Crystal; Symmetry; System; Functional; Remark; Surface energy [J/m2]
AuBa2BrO2 (11-20); R-3m, #166; 8.6 Å thin film; hybrid DFT (HSE06); -; 0.44
tungsten chromium boride WCrB; Immm, #71; (100) surface plane, 9.1 Å thin film; PET-OMat-S (machine-learned potential); -; 3.90
Pd2NiAu3Sn6; C2/m; (100) surface, 10.8 Å film; WC; doubtful: it includes the strain energy of another functional's geometry; 1.00
lithium uranium oxide Li3UO4; I4/mmm, #139; (100) surface plane, 4.4 Å thin film; hybrid DFT (HSE06); doubtful: it includes the strain energy of another functional's geometry; 0.59